{"formula": "Ge4STe3", "sg": "#6", "xc": "HSE06 hybrid DFT", "remark": "doubtful", "calculated energy gap [eV]": 0.37}
{"formula": "w-BN", "sg": "P63mc", "case": "-3% biaxial strain in the (10-10) plane, other dimensions held", "xc": "GW (G0W0 from PBE)", "calculated energy gap [eV]": 6.73, "measured": "unstrained BN (hexagonal, P63/mmc): band gap = 6.4 eV (approximate)"}